{"formula": "tetragonal Al3PdPt4Y2", "sg": "P-4m2", "xc": "r²SCAN", "shortest Pt–Al bond length [angstrom]": 2.42, "shortest Pd–Pt bond length [angstrom]": 2.68, "shortest Y–Pt bond length [angstrom]": 3.00}
{"formula": "K5TcO4Cl2", "sg": "Amm2", "xc": "r²SCAN", "shortest Tc–O bond length [angstrom]": 1.83, "shortest K–O bond length [angstrom]": 2.66, "shortest K–Cl bond length [angstrom]": 3.00}
{"formula": "monoclinic AuInS", "sg": "P21/c", "xc": "r²SCAN", "shortest Au–S bond length [angstrom]": 2.48, "shortest In–S bond length [angstrom]": 2.56}
{"formula": "tetragonal AgPd2Y3", "sg": "P4/mmm", "xc": "r²SCAN", "shortest Y–Pd bond length [angstrom]": 3.02, "shortest Y–Ag bond length [angstrom]": 3.13}